Calculated properties

Calculations on H diffusion along the Σ5 (210)[001] symmetric tilt grain boundary in fcc Rh with r²SCAN (remark: this method missed its lab check) yield a [001] diffusion activation energy, migration plus any defect formation of 0.31 eV, a [1-20] diffusion activation energy, migration plus any defect formation of 0.39 eV, an activation energy in the easiest direction minus the bulk value of -0.07 eV and a Qgb − Qv + E_seg (minimum over directions, E_seg < 0 for segregation) of -0.53 eV.
With r²SCAN, we obtain for Cu self-diffusion along the Σ13 (320)[001] symmetric tilt grain boundary in fcc Cu (remark: this method missed its lab check; may depend on the cell's width) a [2-30] diffusion activation energy, migration plus any defect formation of 0.83 eV and an activation energy in the easiest direction minus the bulk value of -1.25 eV.